AlInP2(100) [zincblende (110)] on a tetragonal GeO2(110) substrate
functional: r2SCAN+rVV10
work of separation: 1.05 J m-2
shortest film–substrate distance: 1.72 Å
interfacial dipole: -1.15 eV

PbTe(110) on a CdTe(110) substrate, fit 2
functional: r2SCAN+rVV10
work of separation: 0.685 J m-2
shortest film–substrate distance: 2.86 Å
interfacial dipole: -0.378 eV

CaS(100) on an InGaN2(100) [wurtzite (11-20)] substrate
functional: r2SCAN+rVV10
work of separation: 1.96 J m-2
shortest film–substrate distance: 2.37 Å
interfacial dipole: -0.875 eV

MgO(100) on a MgS(100) substrate
functional: r2SCAN+rVV10
work of separation: 0.451 J m-2
shortest film–substrate distance: 2.09 Å
interfacial dipole: -0.754 eV